DFT results

- α-GeTe (R3m), interstitial As: HSE shortest As–Te bond length, q = +1 2.51 Å, shortest As–Te bond length, q = 0 2.48 Å, shortest As–Te bond length, q = -1 2.49 Å